First-principles data

## Al impurity replacing Hf at the 180° DW on (010) in the polar o-phase (Pca2_1) of HfO₂, tetragonal mode in antiphase across the wall, in-register polar layers (Pbca-like), -1 charge state, defect position (0, 0, 0) in nonpolar parent cell units, one defect every 53 Å² of wall
PBEsol on r2SCAN+rVV10 geometries results
remark: not checked against measurements; uncorrected for its images' field, which can attract the wall
E_bind (defect–wall, positive when attractive): 0.010 eV
magnitude of ΔE between the domains on either side of the wall: 0.001 eV

## co-substituted Mg/Hf pair on two Al sites at the 180° ferroelectric domain wall parallel to (112̄0) in wurtzite AlN, armchair inversion DW, two-site defect carrying charge 0 at (0.333, 0.667, 0) and (-0.333, 0.333, -0.5) in the high-symmetry nonpolar cell, 1 per 107 Å² of DW
r2SCAN on r2SCAN+rVV10 geometries results
remark: not checked against measurements
E_bind (defect–wall, positive when attractive): 0.013 eV
magnitude of ΔE between the domains on either side of the wall: 0.064 eV

## W-for-Nb substitution at a (112̄0)-plane 180° domain wall in the R3c phase of LiNbO₃, Y wall, defect charge +1, fractional position (0, 0, 0) in the non-polar parent's rhombohedral cell, areal density one defect per 82 Å²
HSE06 on r2SCAN+rVV10 geometries results
remark: not checked against measurements; uncorrected for its images' field, which can attract the wall
E_bind (defect–wall, positive when attractive): 0.006 eV
magnitude of ΔE between the domains on either side of the wall: 0.004 eV

## Al-site vacancy defect within a 180° ferroelectric domain wall lying in the (213̄0) plane of wurtzite AlN, IDB* inversion domain boundary, kinks every 2½ unit cells, wall step by motion of these kinks, defect charge -3, 1 defect per 82 Å² of wall
HSE06 on r2SCAN+rVV10 geometries results
remark: not checked against measurements; uncorrected for its images' field, which can attract the wall
E_bind (defect–wall, positive when attractive): 0.604 eV
magnitude of ΔE between the domains on either side of the wall: 0.000 eV